First-principles data

LAK on r²SCAN geometries run on amorphous InGaZnO₄ (a-InGaZnO₄), O atom (neighbours Ga at 1.89 Å (which has 4 O), Zn at 1.99 Å (4 O), Zn at 2.12 Å (4 O), In at 2.25 Å (4 O); 5.79 Å from the defect) at an O vacancy holding one H (charge 0; as H on metal; the missing O was bonded to 2 In and 1 Ga; nearest metals Ga at 2.1 Å, Ga at 2.3 Å, In at 2.5 Å, In at 2.7 Å and In at 3.4 Å) (remark: not checked against measurements; a learned potential made the glass; it may ionize in a larger cell; this form is never the stable one in HSE06) finished: isotropic ¹⁷O hyperfine coupling = -150 MHz, principal ¹⁷O hyperfine value (smallest in size) = -139 MHz, principal ¹⁷O hyperfine value (middle in size) = -139 MHz, principal ¹⁷O hyperfine value (largest in size) = -170 MHz